Computed values

Within LDA, the (101) surface of Rb2OsCl4Br2 (I4/mmm) (11.6 Å film) (remark: doubtful: it includes the strain energy of another functional's geometry) is found to have a surface energy of 0.14 J/m2.
A (110) slab of Pt$_2$Ni$_3$Al$_5$ (P4/mmm) (d$_{slab}$ = 8.3 Å) was studied in HSE06, where its density of states within about 0.2 eV of the Fermi level equals 0.307 states/eV per atom.
Within PBEsol, a (100) slab of V$_4$WRu (Cmmm) (d$_{slab}$ = 6.3 Å) is found to have a surface energy of 3.26 J/m2.
A (110) slab of RuCo$_2$Al (Fm$\bar{3}$m) (d$_{slab}$ = 6.1 Å) was studied in r2SCAN, where its density of states within about 0.2 eV of the Fermi level equals 0.682 states/eV per atom, its spin polarisation near the Fermi level equals -40.61 % and its largest spin moment on one atom equals 1.832 μB.
Ba$_2$TaO$_4$ (I4/mmm) was studied in r2SCAN, where its lattice constant a equals 4.086 Å, its lattice constant c equals 13.43 Å, its density equals 7.699 g/cm³, its mean distance to the nearest neighbour equals 2.219 Å and its shortest distance between two atoms equals 2.026 Å.
The point defect Te$_{\mathrm{Cu}}$ in LaCuO$_3$ (R$\bar{3}$c) (1 out of 8) was studied in PET-MAD-S 1.6 (machine-learned potential), where its substitution energy equals -1.77 eV.
Within LDA, the point defect C$_{\mathrm{i}}$ (q = 0) in NpNi$_2$Si$_2$ (I4/mmm) (supercell size: 40 atoms) is found to have a density of states within about 0.4 eV of the Fermi level of 1.648 states/eV per atom and a net spin moment of the cell of 0.005 μB.
Within HSE06, the point defect W$_{\mathrm{Mo}}$ (q = 0) (site 1 of 2) in a sheet of W$_3$Mo$_2$S$_{10}$ (supercell size: 30 atoms) is found to have a calculated widest gap near the Fermi level of 2.295 eV and a calculated gap between filled and empty levels of 2.295 eV.
Within PBEsol, MgCd$_3$O$_4$ (Pmmm) is found to have an elastic Debye temperature of 411.1 K.
A (100) slab of CuBiS$_2$ (Fdd2) (d$_{slab}$ = 9.5 Å) was studied in HISS, where its electron affinity equals 3.49 eV.
Within HSE06, a (110) slab of TiV$_2$ (I4/mmm) (d$_{slab}$ = 6.4 Å) is found to have a density of states within about 0.2 eV of the Fermi level of 1.109 states/eV per atom.
K$_2$TlBr$_3$ (Immm) was studied in r2SCAN, where its volume equals 36.5 Å³/atom.
The point defect Ti$_{\mathrm{Mn}}$ (q = 0) in TiMn$_2$S$_6$ (P$\bar{3}$m1) (relative to the pure elements, supercell of 36 atoms) was studied in r2SCAN+rVV10, where its formation energy equals -1.85 eV.
The point defect W$_{\mathrm{Nb}}$ in ZrTaNb$_2$ (P4/mmm) (25% W-doped) was studied in mBEEF, where its density of states within about 0.4 eV of the Fermi level equals 1.390 states/eV per atom.
A (001) slab of CaMn$_4$Ge$_6$ (I$\bar{4}$2m) (d$_{slab}$ = 13.1 Å) was studied in PBEsol, where its calculated band gap equals 0.00 eV.
Within optB88-vdW, a (010) slab of MgAgInSe$_3$ (Cm) (d$_{slab}$ = 4.2 Å) (remark: doubtful: it includes the strain energy of another functional's geometry) is found to have a surface energy of 0.42 J/m2.